Simulation summary

cadmium tin diarsenide in P-4m2
functional: r2SCAN
volume per atom: 28.4 Å³/atom

SrTa2O6 in P-31m
functional: evGW0@PBEsol
computed minimum direct band gap: 6.642 eV
experimental value: SrTa2O6 (orthorhombic, Pnma): band gap 4.4 eV

Be3MgCd2Se6 in C2
functional: r2SCAN
volume per atom: 22.1 Å³/atom

HfCo3Zn2 in P4/mmm
functional: HSE06
remark: doubtful: the cell isn't fully relaxed
enthalpy of formation: -0.20 eV/atom

Na2H4O2BrI in Pmm2
functional: r2SCAN
remark: doubtful: two programs disagree under PBEsol
static relative permittivity: 5.2

SrCu in Cmcm
functional: vdW-DF-cx
density of states within about 0.2 eV of the Fermi energy: 0.541 states/eV per atom
average Fermi velocity: 5.631 10⁵ m/s
polarization-averaged intraband plasma energy: 4.410 eV
direction-averaged resistivity scaling figure of merit (ρ_0λ): 15.75 10⁻¹⁶ Ω m²

BeZn3O4 in I-42m
functional: SevenNet-0 (machine-learned potential)
volume per atom: 10.8 Å³/atom

NaDyS2 in R-3m, ε_biax = -1% in the (11-20) plane
functional: MS1
magnetic moment: 1.25 μ_B/atom

HgPb2ZnTe4 in C2/m
functional: HSE06
density of states within about 0.2 eV of the Fermi energy: 0.084 states/eV per atom

TaSnSe2 in P-6m2
functional: PBEsol
direction-averaged resistivity scaling figure of merit (ρ_0λ): 21.41 10⁻¹⁶ Ω m²
resistivity–mean free path product in the basal plane: 16.25 10⁻¹⁶ Ω m²
ρλ along the c-axis: 58.63 10⁻¹⁶ Ω m²
VRH Poisson's ratio: 0.341

bismuth oxysulphide in P-3m1, ε_biax = -1% in the (0001) plane
functional: HSE06
lattice parameter a: 3.914 Å
cell parameter along the c axis: 6.835 Å
volumetric mass density: 8.828 g/cc
mean nearest-neighbour distance: 2.458 Å
shortest Bi–X distance (X in the first shell): 2.334 Å
longest Bi bond length in the first coordination shell: 2.364 Å

Ge3InGaTe6 in R3m
functional: r2SCAN+rVV10
computed E_gap: 0.00 eV

Fr2PbCl4 in I4/mmm
functional: HISS
average electron effective mass: 0.33 m_e

VNi in Cmmm
functional: SevenNet-l3i5 (machine-learned potential)
remark: without LO-TO splitting
highest phonon wavenumber at q = 0 (without LO–TO splitting): 304 cm⁻¹

SrCaO2 in R-3m, -4.5% biaxial strain in the (11-20) plane
functional: rigid-ion Morse (force field)
volume per atom: 14.4 Å³/atom

Pd2Ag2Al in I4/mmm
functional: r2SCAN
remark: without LO-TO splitting
highest phonon wavenumber at q = 0 (without LO–TO splitting): 332 cm⁻¹

Al3PAsSb in Cm
functional: optPBE-vdW
enthalpy of formation: -0.47 eV/atom

SnS2 in R-3m
functional: PET-OMAD-S+D3(BJ) (machine-learned potential)
enthalpy of formation: -0.60 eV/atom
experimental value: SnS2 (hexagonal, P-3m1): formation enthalpy -153.6 kJ/mol (298.15 K)

Ga2AlInAs3Sb in Cm, (100)-plane biaxial strain: +2%, cell clamped out of plane
functional: HSE06
computed minimum direct band gap: 0.666 eV

Li2Ba2ZrSe5 in C2/m
functional: PET-OMat-S (machine-learned potential)
volume per atom: 27.0 Å³/atom

Ti2NbZn3 in P4/mmm
functional: SevenNet-0 (machine-learned potential)
min. optical phonon freq. at Γ (imag. as negative): 87.64 cm⁻¹

calcium diiodide in P-62m
functional: r2SCAN
volume per atom: 35.2 Å³/atom

TlGa2AlAs4 in I-42m
functional: r2SCAN+SOC
volume per atom: 24.4 Å³/atom

Mg4Ga2AsPN8 in Pm
functional: r2SCAN
volume per atom: 11.4 Å³/atom

indium orthovanadate in F-43m, with the lattice vectors of InTaO4
functional: PBEsol
computed minimum direct band gap: 2.961 eV

Cs3CuF6 in P-1
functional: HSE06
lattice parameter a: 6.550 Å
lattice constant b: 6.563 Å
cell parameter along the c axis: 6.701 Å
volumetric mass density: 4.579 g/cc
mean nearest-neighbour distance: 2.232 Å
shortest Cs–X distance (X in the first shell): 2.857 Å

Li2SiSeS2 in Cc
functional: HSE06
average distance between Se and its 4 nearest neighbours: 2.525 Å
average distance between S and its 4 nearest neighbours: 2.325 Å

La4Sc2O9 in P3m1
functional: HSE06
computed E_gap: 4.66 eV

SiGe3O8 in P-4, +2.4% biaxial strain in the (001) plane
functional: LDA
remark: without LO-TO splitting
highest phonon wavenumber at q = 0 (without LO–TO splitting): 979 cm⁻¹

Ti3AuN in Pm-3m, ε_biax = +3% in the (001) plane
functional: LDA
remark: doubtful
strain energy per atom: 27.43 meV per atom
mean in-plane stress (negative in compression): 10.63 GPa

Pb5Se4Te in R-3m, ε_biax = +1% in the (0001) plane
functional: PBEsol
strain energy per atom: 1.276 meV per atom
mean in-plane stress (negative in compression): 0.692 GPa

Pd2Cu3In3 in P-62m
functional: HSE06
enthalpy of formation: -0.31 eV/atom